Co3Fe5 (Im-3m, cubic) by DFT (PBEsol) => density of electronic states g(E) within roughly 0.2 eV on either side of the Fermi level 0.493 states/eV per atom, spin polarization near E_F -34.78 %, largest on-site spin moment 2.653 μB
MoReS2Te2 (P3m1) by LAK => density of electronic states g(E) within roughly 0.2 eV on either side of the Fermi level 0.407 states/eV per atom
Ti2HfMoC4 (P2/m), +3.6% uniaxial strain along [001], other dimensions held by DFT (PBE) => mean NN distance 2.213 Å, minimum distance from Mo to its nearest neighbors 2.220 Å, maximum first-shell Mo–neighbour separation r_max 2.247 Å
Sn2ZnMgO6 (R3, rhombohedral) by SevenNet-l3i5 (machine-learned potential) => formation energy per atom -1.8 eV/atom